Calculated properties

* NbWCo9Cu (space group R3m): PBEsol compression modulus 251 GPa
* Ni5Mn4 (space group I4/mmm, No. 139): MEAM (force field) (remark: not the ground state) compression modulus 163 GPa
* WNb2O8 (space group Cm, No. 8): PET-OMat-S (machine-learned potential) compression modulus 141 GPa
* Nb8Ag (space group I4/mmm): PBEsol compression modulus 179 GPa